{"compound": "amorphous-phase InGaZnO4", "system": "In atom (bonded to 5 O; 3.89 Å from the defect) at an O vacancy holding one H (charge +1; as H on metal; the missing O was bonded to 1 In, 1 Ga and 1 Zn; nearest metals Zn at 1.9 Å, Ga at 2.0 Å, In at 2.2 Å, Ga at 2.6 Å and Ga at 2.9 Å)", "method": "DFT (r2SCAN)", "remark": "such values missed their lab check, which had only other elements; a learned potential made the glass", "quadrupole coupling constant C_Q of ¹¹⁵In [MHz]": 306, "quadrupole asymmetry parameter η": 0.35}
{"compound": "non-crystalline In–Ga–Zn oxide with [In]:[Ga]:[Zn] = 3:1:1", "system": "In atom (neighbours O at 2.10, 2.11, 2.20 and 2.21 Å; H at 1.82 Å; nearest metal In at 3.24 Å; 1.82 Å from the defect) at an O vacancy holding one H (charge +1; as H on metal; the missing O was bonded to 1 In and 3 Zn; nearest metals Zn at 2.0 Å, Zn at 2.1 Å, Zn at 2.4 Å, In at 2.5 Å and In at 3.0 Å)", "method": "HSE06 on r2SCAN geometries", "remark": "such values missed their lab check, which had only other elements; a learned potential made the glass", "quadrupole coupling constant C_Q of ¹¹⁵In [MHz]": -124, "quadrupole asymmetry parameter η": 0.67}
{"compound": "non-crystalline In-Ga oxide of metal composition In:Ga = 3:1", "system": "In atom (with a share of the trapped electrons; neighbours O at 2.11, 2.11, 2.26 and 2.42 Å; nearest metal Ga at 2.74 Å; 1.66 Å from the defect) at an O vacancy holding one H (charge -1; as H on metal; the missing O was bonded to 3 In and 1 Ga; nearest metals Ga at 1.3 Å, In at 1.7 Å, In at 2.6 Å, In at 2.6 Å and In at 3.7 Å)", "method": "DFT (r2SCAN)", "remark": "such values missed their lab check, which had only other elements; a learned potential made the glass; metals trap two of the electrons, and in HSE06 such forms are almost never as stable as charge +1", "quadrupole coupling constant C_Q of ¹¹⁵In [MHz]": -279, "quadrupole asymmetry parameter η": 0.65}
{"compound": "non-crystalline In–Ga–Zn oxide with [In]:[Ga]:[Zn] = 10:1:1", "system": "In atom (bonded to 5 O; 2.64 Å from the defect) at interstitial H (charge +1; as a hydroxyl; nearest metals In at 2.6 Å, In at 2.7 Å, In at 2.8 Å, Ga at 3.0 Å and In at 3.2 Å)", "method": "LAK on r2SCAN geometries", "remark": "such values missed their lab check, which had only other elements; a learned potential made the glass", "quadrupole coupling constant C_Q of ¹¹⁵In [MHz]": 228}
{"compound": "non-crystalline In–Ga–Zn oxide with [In]:[Ga]:[Zn] = 4:1:1", "system": "In atom (bonded to 6 O at 2.15 to 2.30 Å), non-defective cell, melt-quench realization 1", "method": "DFT (r2SCAN)", "remark": "such values missed their lab check, which had only other elements; a learned potential made the glass", "quadrupole coupling constant C_Q of ¹¹⁵In [MHz]": 160, "quadrupole asymmetry parameter η": 0.84}
{"compound": "amorphous In2O3", "system": "In atom (bonded to 5 O and 1 H; to 6 O without the defect; 2.03 Å from the defect) at an O vacancy holding one H (charge +1; as H on metal; the missing O was bonded to 4 In; nearest metals In at 2.0 Å, In at 2.1 Å, In at 2.4 Å, In at 2.4 Å and In at 3.7 Å)", "method": "HSE06 on r2SCAN geometries", "remark": "such values missed their lab check, which had only other elements; a learned potential made the glass", "quadrupole coupling constant C_Q of ¹¹⁵In [MHz]": 99}
{"compound": "amorphous In-Zn oxide (In:Zn = 5:1)", "system": "In atom (bonded to 5 O; 3.91 Å from the defect) at interstitial H (charge +1; as a hydroxyl; nearest metals Zn at 2.2 Å, In at 2.5 Å, In at 2.5 Å, Zn at 2.7 Å and In at 2.8 Å)", "method": "LAK on r2SCAN geometries", "remark": "such values missed their lab check, which had only other elements; a learned potential made the glass", "quadrupole coupling constant C_Q of ¹¹⁵In [MHz]": -184}
{"compound": "non-crystalline In–Ga–Zn oxide with [In]:[Ga]:[Zn] = 3:1:2", "system": "In atom (bonded to 5 O; 2.87 Å from the defect) at an O vacancy holding one H (charge +1; as H on metal; the missing O was bonded to 2 In and 2 Zn; nearest metals Zn at 1.8 Å, In at 2.1 Å, In at 2.5 Å, Zn at 2.6 Å and In at 3.1 Å)", "method": "LAK on r2SCAN geometries", "remark": "such values missed their lab check, which had only other elements; a learned potential made the glass", "quadrupole coupling constant C_Q of ¹¹⁵In [MHz]": -317}
{"compound": "amorphous In-Ga oxide (In:Ga = 1:1)", "system": "In atom (bonded to 6 O at 2.08 to 2.58 Å), defect-free, quenched sample 2", "method": "LAK on r2SCAN geometries", "remark": "such values missed their lab check, which had only other elements; a learned potential made the glass", "quadrupole coupling constant C_Q of ¹¹⁵In [MHz]": 307}
{"compound": "non-crystalline In–Ga–Zn oxide with [In]:[Ga]:[Zn] = 3:2:1", "system": "In atom (bonded to 5 O; 3.96 Å from the defect) at an O vacancy holding one H (charge -1; as H on metal; the missing O was bonded to 2 In, 1 Ga and 1 Zn; nearest metals Ga at 2.1 Å, In at 2.1 Å, Zn at 2.4 Å, In at 2.5 Å and In at 3.6 Å)", "method": "DFT (r2SCAN)", "remark": "such values missed their lab check, which had only other elements; a learned potential made the glass; metals trap two of the electrons, and in HSE06 such forms are almost never as stable as charge +1; includes a lasting rearrangement of the glass", "quadrupole coupling constant C_Q of ¹¹⁵In [MHz]": 240, "quadrupole asymmetry parameter η": 0.86}
{"compound": "amorphous In-Ga-Zn oxide (In:Ga:Zn = 5:1:6)", "system": "In atom (bonded to 4 O; 1.78 Å from the defect) at an O vacancy (charge +2; the missing O was bonded to 4 In; nearest metals In at 1.8 Å, In at 2.2 Å, In at 2.2 Å, In at 2.8 Å and In at 3.6 Å)", "method": "LAK on r2SCAN geometries", "remark": "such values missed their lab check, which had only other elements; a learned potential made the glass; includes a lasting rearrangement of the glass", "quadrupole coupling constant C_Q of ¹¹⁵In [MHz]": -278}
{"compound": "non-crystalline In-Zn oxide of metal composition In:Zn = 2:1", "system": "In atom (bonded to 5 O; to 4 O without the defect; 2.59 Å from the defect) at interstitial H (charge +1; as a hydroxyl; nearest metals In at 2.6 Å, Zn at 2.6 Å, In at 2.7 Å, In at 3.1 Å and In at 3.2 Å)", "method": "LAK on r2SCAN geometries", "remark": "such values missed their lab check, which had only other elements; a learned potential made the glass; includes a lasting rearrangement of the glass", "quadrupole coupling constant C_Q of ¹¹⁵In [MHz]": -116}
{"compound": "non-crystalline In-Zn oxide of metal composition In:Zn = 1:2", "system": "In atom (neighbours O at 2.13, 2.15, 2.18, 2.19 and 2.46 Å; H at 1.86 Å; nearest metal Zn at 3.10 Å; 1.86 Å from the defect) at interstitial H (charge -1; as H on metal; nearest metals In at 1.9 Å, In at 1.9 Å, In at 3.1 Å, Zn at 3.1 Å and Zn at 3.2 Å)", "method": "DFT (r2SCAN)", "remark": "such values missed their lab check, which had only other elements; a learned potential made the glass; usually not the lowest form at this charge", "quadrupole coupling constant C_Q of ¹¹⁵In [MHz]": 205, "quadrupole asymmetry parameter η": 0.28}
{"compound": "amorphous In-Ga-Zn oxide (In:Ga:Zn = 4:2:3)", "system": "In atom (bonded to 5 O; 3.37 Å from the defect) at an O vacancy (charge +2; the missing O was bonded to 3 In and 1 Ga; nearest metals In at 2.0 Å, In at 2.4 Å, In at 2.7 Å, Ga at 2.9 Å and In at 3.2 Å)", "method": "HSE06 on r2SCAN geometries", "remark": "such values missed their lab check, which had only other elements; a learned potential made the glass", "quadrupole coupling constant C_Q of ¹¹⁵In [MHz]": -272}
{"compound": "non-crystalline In-Zn oxide of metal composition In:Zn = 1:1", "system": "In atom (with a share of the trapped electrons; neighbours O at 2.07, 2.22, 2.23 and 2.27 Å; nearest metal Zn at 2.80 Å; 3.29 Å from the defect) at interstitial H (charge -1; as a hydroxyl; nearest metals In at 2.6 Å, In at 2.7 Å, In at 2.7 Å, Zn at 2.9 Å and Zn at 3.1 Å)", "method": "HSE06 on r2SCAN geometries", "remark": "such values missed their lab check, which had only other elements; a learned potential made the glass; metals trap two of the electrons, and in HSE06 such forms are almost never as stable as charge +1; includes a lasting rearrangement of the glass", "quadrupole coupling constant C_Q of ¹¹⁵In [MHz]": -133, "quadrupole asymmetry parameter η": 0.37}
{"compound": "amorphous In-Ga-Zn oxide (In:Ga:Zn = 5:1:3)", "system": "In atom (bonded to 5 O; 2.81 Å from the defect) at interstitial H (charge -1; as H on metal; nearest metals In at 1.9 Å, In at 1.9 Å, In at 2.5 Å, In at 2.8 Å and Zn at 3.3 Å)", "method": "HSE06 on r2SCAN geometries", "remark": "such values missed their lab check, which had only other elements; a learned potential made the glass; usually not the lowest form at this charge; the sign means little, as η is near 1", "quadrupole coupling constant C_Q of ¹¹⁵In [MHz]": -150}
{"compound": "non-crystalline In–Ga–Zn oxide with [In]:[Ga]:[Zn] = 1:1:2", "system": "In atom (bonded to 5 O at 2.06 to 2.34 Å), non-defective cell, melt-quench realization 5", "method": "DFT (r2SCAN)", "remark": "such values missed their lab check, which had only other elements; a learned potential made the glass", "quadrupole coupling constant C_Q of ¹¹⁵In [MHz]": -174, "quadrupole asymmetry parameter η": 0.64}
{"compound": "non-crystalline In–Ga–Zn oxide with [In]:[Ga]:[Zn] = 1:3:6", "system": "In atom (with a share of the trapped electrons; neighbours O at 2.17, 2.17, 2.18 and 2.35 Å; nearest metal Zn at 2.91 Å; 5.68 Å from the defect) at interstitial H (charge -1; as a hydroxyl; nearest metals Ga at 2.3 Å, Zn at 2.4 Å, Zn at 2.7 Å, Zn at 2.8 Å and In at 3.0 Å)", "method": "DFT (r2SCAN)", "remark": "such values missed their lab check, which had only other elements; a learned potential made the glass; metals trap two of the electrons, and in HSE06 such forms are almost never as stable as charge +1; the sign means little, as η is near 1", "quadrupole coupling constant C_Q of ¹¹⁵In [MHz]": 175, "quadrupole asymmetry parameter η": 0.97}
{"compound": "non-crystalline In–Ga–Zn oxide with [In]:[Ga]:[Zn] = 2:1:1", "system": "In atom (bonded to 5 O; 2.94 Å from the defect) at an O vacancy holding two H (charge +2; as one H on metal and a hydroxyl; the missing O was bonded to 2 Ga and 1 Zn; nearest metals Ga at 1.8 Å, Ga at 1.9 Å, Zn at 2.1 Å, Ga at 2.5 Å and Ga at 3.7 Å)", "method": "LAK on r2SCAN geometries", "remark": "such values missed their lab check, which had only other elements; a learned potential made the glass", "quadrupole coupling constant C_Q of ¹¹⁵In [MHz]": 202}